Calculated properties

According to DFT-r2SCAN, the In dopant in an asymmetrical Σ9 [1-10] (111)/(-1-15) tilt grain boundary of FCC Cu (one solute atom per 1.00 nm²) (remark: this method missed its lab check) has a segregation energy from a substitutional site in bulk Cu (negative if bound) (most stable site) of -0.65 eV.